B4 C1 Re3 (space group P-6m2) by DFT-r2SCAN => density 13.72 g/cm^3, ΔE vs. competing phases 36 meV atom⁻¹, cohesive energy 7.20 eV atom⁻¹, DOS(EF) 0.22 per eV per atom
Cd1 Ge1 O4 Rb2 (space group I-4) by DFT-r2SCAN => density 4.89 g/cm^3, ΔE vs. competing phases -4 meV atom⁻¹, cohesive energy 3.96 eV atom⁻¹
H2 Se1 Sr2 (space group I4/mmm) by DFT-r2SCAN => density 4.20 g/cm^3, ΔE vs. competing phases 46 meV atom⁻¹, cohesive energy 3.46 eV atom⁻¹
As1 C2 Mg2 N3 (space group C2) by optB86b-vdW => density 2.01 g/cm^3, ΔE vs. competing phases 441 meV atom⁻¹
Cl5 K1 S1 (space group C2) by DFT-r2SCAN => density 2.21 g/cm^3, ΔE vs. competing phases 74 meV atom⁻¹, cohesive energy 2.24 eV atom⁻¹
Cu3Au-type MnNi3 by DFT-r2SCAN => density 8.59 g/cm^3, ΔE vs. competing phases -33 meV atom⁻¹, cohesive energy 4.50 eV atom⁻¹, DOS(EF) 0.44 per eV per atom
CsSiBr3 (space group R3m) by r2SCAN+rVV10 => density 3.87 g/cm^3, cohesive energy 3.14 eV atom⁻¹
Li1 Pb1 Y1 (space group Pnma) by DFT-r2SCAN => density 7.03 g/cm^3, ΔE vs. competing phases -79 meV atom⁻¹, cohesive energy 3.52 eV atom⁻¹, DOS(EF) 0.18 per eV per atom
Cu2 Pd1 Sn1 (space group F-43m) by r2SCAN+rVV10 => density 10.01 g/cm^3, ΔE vs. competing phases 103 meV atom⁻¹, cohesive energy 4.21 eV atom⁻¹, DOS(EF) 0.30 per eV per atom
Al5 As8 Ga1 In2 (space group P-42m) by r2SCAN+rVV10 => density 4.49 g/cm^3, ΔE vs. competing phases 5 meV atom⁻¹, cohesive energy 3.74 eV atom⁻¹
B5 C1 La1 (space group P4mm) by DFT-r2SCAN => density 4.98 g/cm^3, ΔE vs. competing phases 202 meV atom⁻¹, cohesive energy 6.43 eV atom⁻¹, DOS(EF) 0.21 per eV per atom
Ba1 Pd3 Te2 (space group P321) by rev-vdW-DF2 => density 7.30 g/cm^3, ΔE vs. competing phases 243 meV atom⁻¹, DOS(EF) 0.96 per eV per atom
antiperovskite Sr3GeO (space group Pnma) by r2SCAN+rVV10 => density 4.59 g/cm^3, ΔE vs. competing phases -22 meV atom⁻¹, cohesive energy 4.19 eV atom⁻¹
GeCl2 (space group P41212) by optB86b-vdW => density 2.88 g/cm^3
Br4 Ge1 Na2 (space group Fmm2) by r2SCAN+rVV10 => density 3.61 g/cm^3, ΔE vs. competing phases 10 meV atom⁻¹, cohesive energy 3.01 eV atom⁻¹
K2BeCl4 (space group I-42m) by r2SCAN+rVV10 => density 2.07 g/cm^3, ΔE vs. competing phases 77 meV atom⁻¹, cohesive energy 3.60 eV atom⁻¹